Within r²SCAN, interstitial O near the interface of amorphous HfO2 on amorphous SiO2 (1.0 Å into the amorphous HfO2 from interface 2, bonded to 2 Hf + 1 O at charge +2, bonded to 2 Hf + 1 Si at charge -2) (remark: one site in one model; a metastable level in HSE06; the glass itself may hold the carrier; the same calculation in HSE06 missed its lab check) is found to have a (+2/+1) charge transition level above the VBM of amorphous HfO₂ of 0.64 eV.
oxygen vacancy near the a-HfO₂/a-Al₂O₃ interface (5.0 Å from interface 1 on the amorphous Al₂O₃ side) was studied in r²SCAN (remark: one site in one model; the defect moves or rebonds away from this site; an unsure charge correction; a lower structure may be missing; the same calculation in HSE06 missed its lab check), where its (+2/0) charge transition level above the VBM of amorphous HfO₂ equals 3.16 eV.